DFT results

* β-Ga2O3 (space group C2/m), (100) surface, 11.9 Å film: HSE06@PBE ionization potential (IP) 8.39 eV
* rhombohedral RbAsF₆(11-20) surface (space group R-3), 3.9 Å film: PBE ionization potential (IP) 9.16 eV